Calculated properties

When tetragonal Rh1 Ru1 in P4/nmm is calculated with revTPSS, the volume is 13.6 Å³/atom.
When Cs2BaCd2Se4 in C2/m (+3.6% uniaxial strain along [100]) is calculated with r²SCAN, the lowest optical phonon at the zone centre (negative if imaginary) is 33.06 cm⁻¹, the mean electronic relative permittivity is 4.460 and the long-wavelength refractive index (mean over directions) is 2.112.